Simulation summary

When the reaction MoO2Cl2 → MoO2Cl* + Cl* (dissociative adsorption) on adsorbate-free anatase TiO₂(101) (surface cell area 1.16 nm²) is calculated with r2SCAN+rVV10, the transition-state interatomic distance of the Mo–O bond made in the reaction is 2.01 Å, the transition-state interatomic distance of the Cl–Ti bond made in the reaction is 2.61 Å, the d(Mo–Cl) at the TS (bond cleaved) is 2.56 Å and the lower bound on the imaginary frequency of the transition state is 45 cm-1. When the aqueous cleavage of the Si-Si bond of SiHF-Si on an edge of a ten-atom cage cut from silicon and capped with H, as on a (100) face (a cluster model of silicon) by OH⁻ (3 further explicit waters, etchant at 1 mol/L, associative path) is calculated with LC-ωPBE-D3(BJ)/SMD//B3LYP-D4 (remark: this method missed its lab check; rough, as its top isn't a saddle), the Gibbs free energy barrier at 25 °C (largest rise from the reactants or any preceding minimum) is 44.2 kJ/mol and the base-10 logarithm of the per-bond Eyring rate in s⁻¹ at 25 °C and an etchant concentration of 1 mol L⁻¹ is 5.1. When a free pair of neutral gallium and rubidium atoms (lowest state found, classical two-body scattering using the repulsive portion of V(R), COM collision energy) is calculated with scalar-relativistic ωB97M-V (remark: not checked against measurements), the MTCS at 100 eV is 4.27 Å², the MTCS at 300 eV is 2.55 Å², the MTCS at 1000 eV is 1.40 Å² and the MTCS at 3000 eV is 0.734 Å². When one added water molecule (whole or as two hydroxyls) in amorphous In-Ga oxide (In:Ga = 1:2) (at a site beside a void where it rests at charge 0 as two hydroxyls, with O bonded to In at 2.12 Å, In at 2.17 Å, and O bonded to Ga at 1.93 Å, In at 2.19 Å, Fermi level at the conduction band minimum, against water vapour) is calculated with HSE (remark: a learned potential made the glass; not checked against measurements, and a related check on crystals missed; without dispersion; one site in one model), the defect formation energy, q = 0 is -0.68 eV.